First-principles data

formula  symmetry  system  functional  remark  result
Rb2Se2Te  Cmc21  p-type transport  HSE06 + SOC  -  Seebeck coefficient at 900 K (doping 1e+18 per cm³) 713 μV/K; Seebeck coefficient at 900 K (doping 1e+19 per cm³) 522 μV/K; Seebeck coefficient at 900 K (doping 1e+20 per cm³) 325 μV/K; Seebeck coefficient at 900 K (doping 1e+21 per cm³) 137 μV/K
Ba3N6Si2Sr2  C2/c  mobile electrons  HSE06 + SOC  -  Seebeck coefficient at 900 K (doping 1e+18 per cm³) -550 μV/K; Seebeck coefficient at 900 K (doping 1e+19 per cm³) -353 μV/K; Seebeck coefficient at 900 K (doping 1e+20 per cm³) -168 μV/K; Seebeck coefficient at 900 K (doping 1e+21 per cm³) -62 μV/K
C6H18O8P2Zn  C2/c  mobile electrons  r2SCAN + SOC  -  Seebeck coefficient at 900 K (doping 1e+18 per cm³) -657 μV/K; Seebeck coefficient at 900 K (doping 1e+19 per cm³) -459 μV/K; Seebeck coefficient at 900 K (doping 1e+20 per cm³) -260 μV/K; Seebeck coefficient at 900 K (doping 1e+21 per cm³) -65 μV/K
BaC2O6Sr  C2/c  mobile electrons  r2SCAN + SOC  -  Seebeck coefficient at 900 K (doping 1e+18 per cm³) -713 μV/K; Seebeck coefficient at 900 K (doping 1e+19 per cm³) -515 μV/K; Seebeck coefficient at 900 K (doping 1e+20 per cm³) -318 μV/K; Seebeck coefficient at 900 K (doping 1e+21 per cm³) -129 μV/K
open-framework Si (Si24)  Cmcm  holes  r2SCAN + SOC  The undoped crystal's own electrons and holes change the coefficient by 10 μV/K or more up to 10¹⁹ per cm³ at 900 K, and the second set's often at heavier doping and lower temperature too. Those values hang on the gap, and on giving electrons and holes the same relaxation time. r2SCAN usually makes a gap too narrow. HSE06 gives these bands a gap of 1.03 eV  Seebeck coefficient at 900 K (doping 1e+18 per cm³) 160 μV/K; Seebeck coefficient at 900 K (doping 1e+19 per cm³) 330 μV/K; Seebeck coefficient at 900 K (doping 1e+20 per cm³) 160 μV/K
Li3NdSb2  P-3m1  p-type transport  HSE06 hybrid DFT  -  Seebeck coefficient at 900 K (doping 1e+18 per cm³) -8 μV/K; Seebeck coefficient at 900 K (doping 1e+19 per cm³) 20 μV/K; Seebeck coefficient at 900 K (doping 1e+20 per cm³) 129 μV/K
AgBiK2  Cmcm  p-type transport  HSE06 + SOC  -  Seebeck coefficient at 900 K (doping 1e+18 per cm³) 685 μV/K; Seebeck coefficient at 900 K (doping 1e+19 per cm³) 554 μV/K; Seebeck coefficient at 900 K (doping 1e+20 per cm³) 357 μV/K; Seebeck coefficient at 900 K (doping 1e+21 per cm³) 166 μV/K
Sr10(PO4)6S  P-3  holes  r2SCAN + SOC  The holes are so heavy that they may hop rather than move in bands, which the calculation assumes  Seebeck coefficient at 900 K (doping 1e+18 per cm³) 755 μV/K; Seebeck coefficient at 900 K (doping 1e+19 per cm³) 556 μV/K; Seebeck coefficient at 900 K (doping 1e+20 per cm³) 357 μV/K; Seebeck coefficient at 900 K (doping 1e+21 per cm³) 146 μV/K
C6H4Cu2N4S2  P21/c  p-type transport  r2SCAN + SOC  The undoped crystal's own electrons and holes change the coefficient by 10 μV/K or more up to 10¹⁹ per cm³ at 900 K, and the second set's often at heavier doping and lower temperature too. Those values hang on the gap, and on giving electrons and holes the same relaxation time. r2SCAN usually makes a gap too narrow. HSE06 gives these bands a gap of 2.05 eV  Seebeck coefficient at 900 K (doping 1e+18 per cm³) 515 μV/K; Seebeck coefficient at 900 K (doping 1e+19 per cm³) 570 μV/K; Seebeck coefficient at 900 K (doping 1e+20 per cm³) 384 μV/K; Seebeck coefficient at 900 K (doping 1e+21 per cm³) 190 μV/K
Ag2TiF6  P-31m  holes  r2SCAN + SOC  The holes are so heavy that they may hop rather than move in bands, which the calculation assumes  Seebeck coefficient at 900 K (doping 1e+18 per cm³) 922 μV/K; Seebeck coefficient at 900 K (doping 1e+19 per cm³) 724 μV/K; Seebeck coefficient at 900 K (doping 1e+20 per cm³) 526 μV/K; Seebeck coefficient at 900 K (doping 1e+21 per cm³) 326 μV/K
BaSrGeO4  P212121  holes  HSE06 + SOC  The holes are so heavy that they may hop rather than move in bands, which the calculation assumes  Seebeck coefficient at 900 K (doping 1e+18 per cm³) 862 μV/K; Seebeck coefficient at 900 K (doping 1e+19 per cm³) 663 μV/K; Seebeck coefficient at 900 K (doping 1e+20 per cm³) 465 μV/K; Seebeck coefficient at 900 K (doping 1e+21 per cm³) 269 μV/K
Sr2SnSeS3  Ama2  holes  HSE06 + SOC  -  Seebeck coefficient at 900 K (doping 1e+18 per cm³) 724 μV/K; Seebeck coefficient at 900 K (doping 1e+19 per cm³) 525 μV/K; Seebeck coefficient at 900 K (doping 1e+20 per cm³) 328 μV/K; Seebeck coefficient at 900 K (doping 1e+21 per cm³) 137 μV/K
AgAlGe2O6  C2/c  electrons  r2SCAN + SOC  -  Seebeck coefficient at 900 K (doping 1e+18 per cm³) -524 μV/K; Seebeck coefficient at 900 K (doping 1e+19 per cm³) -327 μV/K; Seebeck coefficient at 900 K (doping 1e+20 per cm³) -147 μV/K
ScRh3C  Pm-3m  holes  r2SCAN + SOC  The undoped crystal's own electrons and holes change the coefficient by 10 μV/K or more up to 10²⁰ per cm³ at 300 K, up to 10²¹ at 600 K and up to 10²¹ at 900 K, and the second set's often at heavier doping and lower temperature too. Those values hang on the overlap, and on giving electrons and holes the same relaxation time. r2SCAN can close a real gap. HSE06 gives these bands no gap  Seebeck coefficient at 900 K (doping 1e+18 per cm³) 37 μV/K; Seebeck coefficient at 900 K (doping 1e+19 per cm³) 39 μV/K; Seebeck coefficient at 900 K (doping 1e+20 per cm³) 50 μV/K; Seebeck coefficient at 900 K (doping 1e+21 per cm³) 118 μV/K
BiCuO2  P21/m  holes  r2SCAN + SOC  The undoped crystal's own electrons and holes change the coefficient by 10 μV/K or more up to 10¹⁹ per cm³ at 900 K, and the second set's often at heavier doping and lower temperature too. Those values, of which some even have their sign reversed, hang on the gap, and on giving electrons and holes the same relaxation time. r2SCAN usually makes a gap too narrow. HSE06 gives these bands a gap of 1.75 eV  Seebeck coefficient at 900 K (doping 1e+18 per cm³) -3 μV/K; Seebeck coefficient at 900 K (doping 1e+19 per cm³) 590 μV/K; Seebeck coefficient at 900 K (doping 1e+20 per cm³) 420 μV/K; Seebeck coefficient at 900 K (doping 1e+21 per cm³) 226 μV/K
MgH4C4O6  C2/c  holes  HSE06 + SOC  The holes are so heavy that they may hop rather than move in bands, which the calculation assumes  Seebeck coefficient at 900 K (doping 1e+18 per cm³) 800 μV/K; Seebeck coefficient at 900 K (doping 1e+19 per cm³) 602 μV/K; Seebeck coefficient at 900 K (doping 1e+20 per cm³) 403 μV/K; Seebeck coefficient at 900 K (doping 1e+21 per cm³) 201 μV/K